DFT results

With r2SCAN+rVV10, we obtain for one N atom on free-standing graphene with a six-atom hole (one ring) whose 6 rim atoms are replaced by O (where it lands) (remark: bonds of the sheet break open) a distance from the sheet's mid-plane of 1.12 Å, a Bader charge of N of -1.36 e, a magnetic moment in the PAW sphere of N of 0.12 μB, a shortest distance from the guest N to the sheet's C of 1.33 Å, a largest displacement of an atom of the sheet of 0.96 Å and a net spin moment of 0.99 μB.
With r2SCAN+rVV10, we obtain for a single Cs atom on free-standing graphene with a divacancy, 4 rim atoms replaced by N and O in turn (in its adsorbed configuration) (remark: this method missed its lab check) a distance from the sheet's mid-plane of 2.29 Å.
Calculations on Zn adatom on free-standing 1H-WSe2 monolayer with a WSe_6 vacancy, one W removed with all six nearest Se (in its adsorbed configuration) with r2SCAN+rVV10 (remark: this method missed its lab check) yield a distance from the sheet's mid-plane of 0.00 Å.
Calculations on Sr adatom on a free-standing 1H-MoTe2 monolayer with a V_Te2 column vacancy (top and bottom Te of the same column missing) (in its adsorbed configuration) with r2SCAN+rVV10 (remark: this method missed its lab check) yield a distance from the sheet's mid-plane of 2.88 Å.
Calculations on single Nb atom on freestanding pristine monolayer 1T-HfSe2 (in its adsorbed configuration) with r2SCAN+rVV10 (remark: this method missed its lab check) yield a distance from the sheet's mid-plane of 2.34 Å.
Calculations on one S atom on isolated graphene with one C6 ring removed and the dangling bonds of its 6 rim carbons each saturated by one H (TS geometry for crossing the membrane) with r2SCAN+rVV10 yield a distance from the sheet's mid-plane of 1.08 Å, a Bader charge of S of -0.31 e, a magnetic moment in the PAW sphere of S of 0.00 μB, a shortest distance from the guest S to the sheet's C of 1.82 Å, a largest displacement of an atom of the sheet of 2.38 Å and a deformation energy of the sheet of 3.62 eV.
With r2SCAN+rVV10, we obtain for Nb adatom on free-standing 1H-WSe2 monolayer with a WSe_6 vacancy, one W removed with all six nearest Se (in its adsorbed configuration) (remark: this method missed its lab check) a distance from the sheet's mid-plane of 0.56 Å.